Calculated properties

compound  space group  system  functional  remark  result
clean m-HfO2(001)  -  Si atom (in H5Si2; bonded to 2 H and Si, and to O of the surface) of reacted Si2H6 (split into H5Si2 (on Hf and O) and H (on Hf)), 0.95 nm⁻² coverage  r2SCAN on r2SCAN+rVV10 geometries  the surface is metastable, as it has a lower form; other products may be lower  Bader charge of Si (ground state) 1.76 e; Bader charge of Si (with the core hole, counting its charge) 1.32 e; adsorbate's gain of Bader electrons with the core hole (which overstates the charge transfer) 0.32
uncovered (111) face of platinum  -  Si atom (in C5H16NSi2; bonded to N and 3 C) of reacted SiMe3(NHSiMe3) (split into C5H16NSi2 (on Pt) and CH3 (on Pt)), 0.94 nm⁻² coverage  r2SCAN on r2SCAN+rVV10 geometries  other products may be lower  Bader charge of Si (ground state) 2.85 e; Bader charge of Si (with the core hole, counting its charge) 2.11 e; adsorbate's gain of Bader electrons with the core hole (which overstates the charge transfer) 0.52
bare Si(100), with buckled dimers (p(2×2))  -  surface Si atom (bonded to 3 Si, and to Mg of the adsorbate; 0.1 Å below the adsorbate-free surface's top heavy atom; one of 2 alike) beside the adsorbed product of the step MgCp2 → Mg(C5H5)* + C5H5*, coverage 0.85 per nm²  r2SCAN on r2SCAN+rVV10 geometries  the product may have lower forms  Bader charge of Si (ground state) -0.14 e; Bader charge of Si (with the core hole, counting its charge) -1.31 e
Si at an Ni site in a-Ni50Ta50  -  avg. over sites  DFT-r2SCAN  a learned potential made the glass  Bader charge of Si -0.56 e; Bader volume of Si 14.2 Å³; magnetic moment of Si 0 μB; distance from Si to its nearest atom 2.27 Å
wurtzite zinc monoxide  P63mc, No. 186  silver substitutional on zinc neighboring a silicon substitutional on zinc, charge +1, atom: Si with 4 O at 1.63 to 1.67 Å, part of the defect  DFT-r2SCAN  -  Bader charge of Si (ground state) 3.19 e
bare Mo(110)  -  Si atom (in C8H20N2Si; bonded to H and 2 N, and to 2 Mo of the surface) of reacted SiH2(NEt2)2 (split into C8H21N2Si (on Mo) and H (on Mo)), coverage 0.65 per nm²  r2SCAN on r2SCAN+rVV10 geometries  other products may be lower  Bader charge of Si (ground state) 1.97 e; Bader charge of Si (with the core hole, counting its charge) 1.25 e; adsorbate's gain of Bader electrons with the core hole (which overstates the charge transfer) 1.22
α-SiO2(0001) (quartz) with 9.7 geminal Si–OH groups per nm²  -  Si atom (in SiH3; bonded to 3 H, and to O of the surface) of the adsorbed product of the step O-H* + SiH3(NiPr2) → O-SiH3* + HNiPr2, 0.70 nm⁻² coverage  r2SCAN on r2SCAN+rVV10 geometries  the product may have lower forms  Bader charge of Si (ground state) 2.79 e; Bader charge of Si (with the core hole, counting its charge) 2.18 e; adsorbate's gain of Bader electrons with the core hole (which overstates the charge transfer) 0.24
alpha-aluminum(III) oxide  -  silicon substitutional on aluminum neighboring a zirconium substitutional on aluminum, charge -2, atom: Si with 3 O at 1.93 Å and 1 Al at 2.37 Å, part of the defect  DFT-r2SCAN  -  Bader charge of Si (ground state) 0.62 e